{"compound": "Zr2Au2Ga3", "space_group": "Cmcm", "method": "r2SCAN", "abs. cross section per particle volume (small sphere in water, 400–700 nm) [μm²/μm³]": 12, "abs. cross section per particle volume (small sphere in water, 700–1350 nm) [μm²/μm³]": 3.6}
{"compound": "Mg4In7Sn", "space_group": "No. 2", "method": "r2SCAN", "abs. cross section per particle volume (small sphere in water, 400–700 nm) [μm²/μm³]": 4.0, "abs. cross section per particle volume (small sphere in water, 700–1350 nm) [μm²/μm³]": 1.2}
{"compound": "CoSi4", "space_group": "No. 152", "method": "r2SCAN", "abs. cross section per particle volume (small sphere in water, 400–700 nm) [μm²/μm³]": 6.2, "abs. cross section per particle volume (small sphere in water, 700–1350 nm) [μm²/μm³]": 2.8}
{"compound": "TaNbPt", "space_group": "Fmm2", "method": "r2SCAN", "abs. cross section per particle volume (small sphere in water, 400–700 nm) [μm²/μm³]": 11, "abs. cross section per particle volume (small sphere in water, 700–1350 nm) [μm²/μm³]": 4.3}